Computed values

NiGe on Cd2SeTe(001)
functional: r2SCAN with HSE06 band edges
remark: this method failed a lab check: a barrier's change between two contacts on one III–V crystal; this method failed a lab check: a barrier's change between two nitrides or other such compounds on Si or Ge
n-type SBH: 0.123 eV
p-type SBH: 0.974 eV